We ran PBEsol ΔSCF on r²SCAN+rVV10 geometries on a C atom (bonded to 3 H and C; 1.8 Å above the adsorbate-free surface's top heavy atom; one of 2 alike) of intact adsorbed GaEt3 on β-Si₃N₄(0001) surface with 6.0 OH and 6.0 NH groups per nm² (adsorbed at an areal density of 0.67/nm²) (remark: its lab check passed, but had no case like this; the surface is metastable, as it has a lower form) and found that its core-level C 1s binding energy (from the vacuum level of the adsorbate-free surface, calibrated to one measured line) is 289.52 eV.

We ran HSE06 ΔSCF on r²SCAN+rVV10 geometries on a C atom (bonded to 2 H, O and C) of intact adsorbed EtOH on pristine (11̄02) facet of α-phase Al₂O₃ (adsorbed at an areal density of 0.82/nm²) and found that its core-level C 1s binding energy (from the vacuum level of the adsorbate-free surface, calibrated to one measured line) is 292.42 eV.